First-principles data

tetragonal ordered SnS0.25Se0.5Te0.25 (space group P4/mmm) by MACE-MPA-0 (machine-learned potential) (remark: without LO-TO splitting) → ω_max(Γ) 182 cm⁻¹
Cd4Cu3 (space group I4/mmm) by PBEsol (remark: without LO-TO splitting) → ω_max(Γ) 202 cm⁻¹
Ta3Mo5 (space group P4/mmm) by EAM (force field) (remark: without LO-TO splitting) → ω_max(Γ) 220 cm⁻¹
triclinic C14H12N2S4 (space group P-1), at 2 GPa by MACE-MPA-0+D3(BJ) (machine-learned potential) (remark: without LO-TO splitting) → ω_max(Γ) 3160 cm⁻¹
nickeline (nickel arsenide), +0.75% biaxial strain in the (0001) plane by LDA (remark: without LO-TO splitting) → ω_max(Γ) 302 cm⁻¹
tetragonal Ga1 Li2 Se4 Tl1 (space group I-42m) by PET-MAD-S 1.6 (machine-learned potential) (remark: without LO-TO splitting) → ω_max(Γ) 355 cm⁻¹
rhombohedral ordered Hg0.5Cd0.5S (space group R3m) by Stillinger-Weber (force field) (remark: without LO-TO splitting) → ω_max(Γ) 370 cm⁻¹
AuMnS2 (space group C2/c) by MACE-MPA-0 (machine-learned potential) (remark: without LO-TO splitting) → ω_max(Γ) 342 cm⁻¹
rhombohedral ordered Cd0.25Zn0.75O (space group R-3m) by SevenNet-0+D3(BJ) (machine-learned potential) (remark: without LO-TO splitting) → ω_max(Γ) 486 cm⁻¹
tetragonal Mg1 Na2 S4 Sn1 (space group I-4) by r2SCAN (remark: without LO-TO splitting) → ω_max(Γ) 364 cm⁻¹
orthorhombic Al4 Co1 Pt2 Rh1 (space group Cmmm) by PBEsol (remark: without LO-TO splitting) → ω_max(Γ) 348 cm⁻¹
LuOH (space group R-3m) by PBEsol (remark: without LO-TO splitting) → ω_max(Γ) 1184 cm⁻¹